Calculated properties

LAK on r2SCAN geometries run on Zn₂SnO₄ (P₄₁₂₂) with a 6.25% Ce fraction on the Sn sublattice (7.7×10²⁰ cm⁻³), periodic array of neutral dopants, at the undoped r2SCAN lattice, no spin-orbit coupling (remark: not checked against measurements) finished: mean energy of the Ce f level in the conduction band (above the valence band edge) = 2.88 eV, bottom of the Ce f level in the conduction band (above the valence band edge) = 2.66 eV, top of the Ce f level in the conduction band (above the valence band edge) = 3.19 eV, filling of the Ce f level in the conduction band = 0.0 %, share on Ce of the Ce f level in the conduction band = 91 %
CCSD(T)//ωB97X-D3(BJ) run on gaseous SiPhF2, name: difluoro(phenyl)silicon (remark: not checked against measurements) finished: VIE = 8.37 eV, adiabatic ionization potential = 7.08 eV, vertical electron affinity = 1.22 eV, adiabatic EA = 1.91 eV, first VDE of the corresponding monoanion = 2.63 eV
PBEsol ΔSCF on r2SCAN+rVV10 geometries run on pristine GaN(101̄0), C atom (bonded to H and 2 O, and to N of the surface) of intact adsorbed HCOOH, coverage 1.01 per nm² (remark: its lab check passed, but had no case like this; at best metastable, as a reacted form is lower) finished: BE(C 1s) relative to E_vac of the surface prior to adsorption (single-line experimental calibration) = 292.58 eV
DFT-HSE06 run on monoclinic HfO2 [P21/c], Ti on Hf's site next to interstitial H, net spin 1 μB at charge -2 and 2 μB at charge -3 (remark: the pair isn't bound at some charges; from an extrapolated curve; such values missed their lab check) finished: lattice relaxation energy in charge state -3, starting from the relaxed structure of charge state -2 = 0.93 eV, dimensionless Huang–Rhys coupling constant S for the defect relaxing in charge state -3 from its charge -2 geometry = 18
PBE0-D3(BJ)//ωB97X-D3(BJ) (ωB97X-V for some structures) run on ligand redistribution ReCl₅(g) + BH₃(g) → ReHCl₄(g) + BH₂Cl(g) (remark: not checked against measurements; strong spin-orbit coupling is left out) finished: enthalpy of the transition state at 298 K relative to the separated reactants for step 1 of 2 on the triplet pathway = -11.2 kJ/mol
HSE06 on r2SCAN geometries run on In-Zn-O in the amorphous phase (In:Zn at. ratio 5:1), O atom (bonded to 4 In; 3.99 Å from the defect) at interstitial H (charge -1; as H on metal; nearest metals In at 1.9 Å, In at 2.0 Å, In at 2.8 Å, Zn at 3.0 Å and In at 3.2 Å) (remark: such values missed their lab check; a learned potential made the glass; usually not the lowest form at this charge; includes a lasting rearrangement of the glass; the sign means little, as η is near 1) finished: C_Q (e²qQ/h) of ¹⁷O = -2.65 MHz
HISS run on beta-Ga₂O₃ [C2/m, No. 12], complex of the gallium vacancy and hydrogen at an interstitial site, on the Ga site with 4 O neighbours at a mean 1.84 Å, net spin 2 μB at charge 0 and 1 μB at charge -1, in a metastable form at charge 0 (remark: one charge is never the lowest (negative U); the spin is unsure; such values missed their lab check) finished: vertical luminescence energy for conduction-band electron capture, initial defect charge 0 = 2.19 eV, Franck-Condon photoionization energy for electron release from charge -1 = 5.16 eV
HISS run on O monovacancy near the interface of HfO₂-capped, Ga-terminated GaAs(001), 3.5 Å into the amorphous HfO2 from interface 2, the lower cation-terminated (001) face of GaAs against HfO2, at a site bonded to 2 Hf, Fermi level at the VBM of GaAs, against O2 molecules (remark: one site in one model; not checked against measurements) finished: formation energy for a defect charge of +1 = 4.41 eV, formation energy for a defect charge of 0 = 6.61 eV
r2SCAN+rVV10 run on hydroxylated (11̄02)-oriented α-Al₂O₃ slab with 4.1 singly coordinated and 4.1 bridging OH groups per nm², Si atom (in ClH2Si; bonded to 2 H and Cl, and to O of the surface) of reacted SiH2Cl2 (split into ClH2Si (on O) and Cl (on Al)), coverage 0.82 per nm² (remark: other products may be lower) finished: interatomic distance between bonded Si and H atoms = 1.47 angstrom, interatomic distance between bonded Si and Cl atoms = 2.07 angstrom, Si–O bond length to the surface = 1.65 angstrom, height along the surface normal, measured from the adsorbate-free slab's topmost heavy atom = 1.3 angstrom
PBEsol ΔSCF on r2SCAN+rVV10 geometries run on adsorbate-free Mo (110) facet, N atom (bonded to 2 C and Hf, and to Mo of the surface) of intact adsorbed HfCp(NMe2)3, coverage 0.89 per nm² (remark: not checked against measurements; partly dissociated, with a bond stretched by over 18%) finished: core-level N 1s binding-energy shift (relative to N bonded to 2 C and Hf in gaseous HfCp(NMe2)3, a mean over 3 such atoms, after adding the adsorbate-free surface's work function) = 0.31 eV
HSE06 on r2SCAN geometries run on In-Zn-O in the amorphous phase (In:Zn at. ratio 1:3), Zn atom (bonded to 3 O; to 4 O without the defect; 2.60 Å from the defect) at an O vacancy (charge +2; the missing O was bonded to 1 In and 3 Zn; nearest metals Zn at 2.2 Å, Zn at 2.2 Å, In at 2.6 Å, Zn at 2.6 Å and Zn at 3.5 Å) (remark: such values missed their lab check; a learned potential made the glass) finished: ⁶⁷Zn NQCC (C_Q) = 54.4 MHz
optB88-vdW//rev-vdW-DF2 run on Si₂Cl₆* → 2 SiCl₃* step on the Ni/Si-terminated NiSi(111) surface at a precoverage of 1.7 CH₂CHCH₂ per nm², 1.16 nm² cell (remark: the same calculation in rev-vdW-DF2 missed its lab check on clean surfaces' barriers; the layer rearranges into a higher form than its reference, and a lower one may exist; DFT didn't follow the whole path) finished: activation barrier relative to the adsorbed reactant = 1.22 eV, apparent activation energy relative to the gas-phase reactant = 0.38 eV
optB88-vdW//rev-vdW-DF2 run on reaction AlH3(N(CH3)3)* → AlH3* + N(CH3)3* on Al-terminated Al3Ta(110) precovered with 17.9 Ta per nm², 1.4 nm² cell (remark: the same calculation in rev-vdW-DF2 missed its lab check on clean surfaces' barriers; a bond is so stretched that an adsorbate may be little more than its pieces; an adsorbed state may be short-lived; it may split as it lands; further bonds break past the saddle) finished: activation barrier relative to the adsorbed reactant = 0.91 eV
DFT-HSE06 run on Sc+P co-substituted Hf₀.₅Zr₀.₅O₂ with the tetragonal P42/nmc structure (cation-site fractions: 6.25% Sc, 6.25% P), stress-free, one quasi-random Hf14Zr14Sc2P2O64 cell (remark: not checked against measurements; the tetragonal cell is distorted, and is tetragonal only on average; the cell is held, and may deform if free) finished: average high-frequency dielectric constant ε∞ = 4.40
RPBE run on 4-atom Mg cluster on the bare TiC(100) surface, lowest form found, unreacted with the surface (remark: the same calculation in r2SCAN+rVV10 missed its lab check; a much lower form may have been missed) finished: cluster binding energy per atom vs. separated adatoms on the surface (positive = bound) = 0.58 eV, ΔE for detaching one adatom to infinite separation on the surface = 0.91 eV, energy per atom relative to the bulk metal = 0.29 eV, Eb = (E_slab + n E_atom − E_cluster/slab)/n = 1.04 eV, energy to split into supported clusters of 2 and 2 atoms = 1.02 eV
DFT-PBEsol run on α-cristobalite SiO2(101) with 4.9 single silanols per nm², band of the bend of OH bonded to Si (the lower in wavenumber of 2 such; one mode per cell) at the reacting site before the step O-Ru(C5H5)* + H2O → O-Ru(OH)* + CpH (earlier: RuCp2 binds at O-H and loses Cp as CpH), 1.6 nm² cell (remark: not checked against measurements; rough, from few k-points) finished: integrated IR absorption intensity per cell, summed over both in-plane polarisations = 230 km/mol
DFT-HSE06 run on zinc-blende GaAs, platinum at an interstitial site, charge +1, spin 1/2, about C1 symmetry finished: total arsenic spin population = 0.71 electrons, total gallium spin population = 0.12 electrons, total platinum spin population = 0.17 electrons
ωB97M-V/SMD//B3LYP-D4 run on the aqueous cleavage of the Si-O bond of Si(CH3)(OH)2-OSiH3 (a cluster model of a low-k organosilicate) by water (helped by F⁻), 3 further explicit waters, etchant at 1 mol/L, associative path (remark: this method missed its lab check; no saddle was found, so a constrained structure stands in for it; in ωB97M-V/SMD it lies below a neighboring minimum, so is no barrier from that side) finished: relative Gibbs energy of TS1 (Si-O bond forming and H transfer, 25 °C, separated reactants taken as zero) = 76.2 kJ/mol
HSE06 ΔSCF on r2SCAN geometries run on 2H-AlN, complex of a boron substitutional on aluminum and a scandium substitutional on aluminum, charge 0, atom: Sc with 4 N at 2.03 to 2.08 Å, part of the defect (remark: such values missed their lab check, which had only other elements) finished: Sc 2p BE shift referenced to the scandium-on-aluminum defect with charge 0 = 0.04 eV
PBEsol on r2SCAN+rVV10 geometries run on freestanding (101)-oriented tetragonal ZrO₂ (P42/nmc) thin film with a thickness of 6 cation layers, indexed on a 3.6 × 3.6 × 5.2 Å cell, bare, doped with 1 Be for Zr and 1 O vacancy per 45 Å² cell, dopants in the outermost cation layer (remark: not checked against measurements) finished: ΔE_sol per Be, B4 BeO → m-ZrO₂ = 1.015 eV per Be, change in E_vac(dopant side) − E_vac(far side) due to doping = -0.12 eV
binary-encounter-Bethe (BEB) theory on G0W0 levels//ωB97X-D3(BJ) run on gaseous TeMe(SMe), name: (methanethiolato)(methyl)tellurium (remark: not checked against measurements) finished: total electron impact ionisation cross-section at 70 eV = 16.3 Å², total electron impact ionisation cross-section at 100 eV = 15.1 Å², total electron impact ionisation cross-section at 200 eV = 11.2 Å², total electron impact ionisation cross-section at 500 eV = 6.28 Å², total electron impact ionisation cross-section at 1000 eV = 3.72 Å²
BEEF-vdW on rev-vdW-DF2 geometries run on Nb(110) (clean surface), ordered monolayer of the thiol C6H6S (R-SH → RS* + ½ H2, R = phenyl), 5.21 molecules per nm², 2 per cell (remark: this kind of calculation missed its lab check; such changes were mostly too negative) finished: Φ_coated − Φ_uncoated = -1.82 eV
r2SCAN on HSE06 geometries run on 4H-SiC, complex of a chlorine substitutional on carbon and a titanium substitutional on silicon, 4H polytype, charge +2, spin 1/2, on the quasi-cubic site of C and the quasi-cubic site of Si, about Cs symmetry, nucleus: C with 3 Si at 1.82 to 1.85 Å and 1 Ti at 2.03 Å, 2.03 Å from the atom with the most spin, mean of 2 alike (remark: in a test radical the isotropic part was over 25% off the all-electron value) finished: carbon-13 contact hyperfine coupling = -5.30 MHz, ¹³C anisotropic hyperfine parameter b (A∥ = a + 2b) = 2.71 MHz
transition-state theory with Eckart tunneling on ωB97M-V//ωB97X-D3(BJ) run on gas-phase abstraction Rh(EtCp)(cod) + H → Rh(cyclo[C(CHCH3)CHCHCHCH])(cod) + H2, cod: 1,5-cyclooctadiene (remark: not checked against measurements) finished: log10 of the high-pressure-limit rate constant (cm³ molecule⁻¹ s⁻¹) at 100 °C = -13.1, log10 of the high-pressure-limit rate constant (cm³ molecule⁻¹ s⁻¹) at 200 °C = -12.6, log10 of the high-pressure-limit rate constant (cm³ molecule⁻¹ s⁻¹) at 300 °C = -12.3, log10 of the high-pressure-limit rate constant (cm³ molecule⁻¹ s⁻¹) at 400 °C = -12.0
DFT-HSE06 run on substitutional S on the Si site with added H near the SiO₂/Si(001) interface, 4.0 Å into the Si from interface 1 (remark: one site in one model; not checked against measurements) finished: binding energy with respect to atomic H (positive = exothermic binding), q = +1 → +1 = 2.90 eV, binding energy with respect to atomic H (positive = exothermic binding), q = 0 → 0 = 2.65 eV, hydrogen binding energy referenced to the free atom for a Fermi level at the silicon valence band edge (positive when bound) = 2.74 eV, binding energy Eb with respect to a free H atom (EF at Si mid-gap, Eb > 0 if bound) = 2.90 eV, H detachment energy to a free atom (electron chemical potential at the Si conduction band bottom, positive if bound) = 2.68 eV
PBEsol with a finer k-mesh on r2SCAN+rVV10 geometries run on a shorted capacitor of polar (Pca21) Hf0.5Zr0.5O2 (111) between Ru(0001) electrodes, 6 cation planes thick, ordered alloy, hcp Ru strained to fit the film, abrupt single-domain model, polarization counted from cubic fluorite, with V in place of all the outermost cations and 1/2 O added for each outermost cation at its top interface, at the bottom electrode (remark: the same calculation in r2SCAN+rVV10 missed its lab check; sensitive to spin; includes any change in the interface's bonding) finished: Φn(P away from electrode) − Φn(P toward electrode) = -0.15 eV
rev-vdW-DF2 run on H substituting for one Ru atom in the first layer of the Ru(0001) surface, H sits at the side of the vacancy, whose formation is included (remark: this method missed its lab check on pure metals) finished: substitution energy E_sub, H on Ru site, μ_H = ½ μ(H₂, gas), μ_Ru = μ(bulk Ru) = 0.94 eV, energy of segregation from the corresponding site 4.2 Å deep to this site (negative if favorable) = -1.67 eV
PBEsol on HSE06 geometries run on Al₀.₂₅Ga₀.₇₅N with SiO₂ films on its polar faces, Ga dangling bond (backed by three N) with Si in place of the Ga (charge 0; 0.5 Å into the Al0.25Ga0.75N from the interface at the metal face (0001) of Al0.25Ga0.75N; nearest its centre are Si at 0.0 Å, N at 1.9 Å and N at 1.9 Å) in a stack (remark: atoms' shifts narrowly missed their lab check; one small model of the interface) finished: defect-induced initial-state N 1s binding-energy shift for one atom 1.9 Å from the defect center (lower-valued of 2 site types at that distance) = 0.14 eV, average initial-state N 1s BE shift due to the defect for the 2 atoms in the higher-valued of 2 groups 1.9 Å from its center = 0.23 eV, defect-induced Ga 2p BE shift in the initial-state approximation (one atom, 3.0 Å from the defect center) = 0.05 eV, defect-induced initial-state Ga 2p binding-energy shift for one atom 3.1 Å from the defect center (lower-valued of 2 site types at that distance) = 0.13 eV, initial-state Ga 2p core-level shift (CLS) in binding energy due to the defect for a single atom at 3.1 Å from its centre (higher in value of 2 inequivalent sites there) = 0.19 eV, defect-induced Al 2p BE shift in the initial-state approximation (one atom, 3.2 Å from the defect center) = 0.20 eV
HSE06 on r2SCAN geometries run on a-InGaZnO (In:Ga:Zn = 4:2:3), Zn atom (bonded to 5 O; 3.94 Å from the defect) at an O vacancy with one H 3.7 Å away (charge -1; as H on metal; the missing O was bonded to 1 In, 1 Ga and 2 Zn; the metals nearest to the vacant site are Zn at 1.6 Å, In at 2.0 Å, In at 2.2 Å, Zn at 2.3 Å and Ga at 3.0 Å) (remark: such values missed their lab check; a learned potential made the glass; it may ionize in a larger cell; metals trap two of the electrons, and in HSE06 such forms are almost never as stable as charge +1) finished: ⁶⁷Zn NQCC (C_Q) = 13.5 MHz
r2SCAN with HSE06 band edges run on hexagonal La₂O₃, iridium substitutional on lanthanum, in the growth that favours it most, with chemical potentials relative to the elements of 0 eV for Ir and -6.75 eV for La (remark: an unsure finite-size correction; not checked against measurements) finished: defect formation energy of the -4 charge state for EF at the valence band edge = 15.84 eV
r2SCAN+rVV10 run on 5-atom Ti cluster on the bare RuAl(110) surface, lowest form found, unreacted with the surface (remark: this method missed its lab check; the program warned about an electronic state; the slab's magnetism may be an artefact) finished: cluster binding energy per atom vs. separated adatoms on the surface (positive = bound) = -0.22 eV, ΔE for detaching one adatom to infinite separation on the surface = -0.06 eV, energy per atom relative to the bulk metal = -0.51 eV, Eb = (E_slab + n E_atom − E_cluster/slab)/n = 5.38 eV, energy to split into supported clusters of 3 and 2 atoms = -0.31 eV
PBEsol on r2SCAN geometries run on tetragonal Ti₂N [P4₂/mnm, No. 136], vacancy-mediated migration of sodium, on Ti's site, paired with a vacancy of Ti (remark: not checked against measurements; activation energies built on it missed their lab check) finished: diffusion barrier along [001] = 2.34 eV, upper bound on the 3D migration barrier = 2.61 eV, highest saddle-point energy for solute jumps, relative to the most stable solute–vacancy pair = 0.84 eV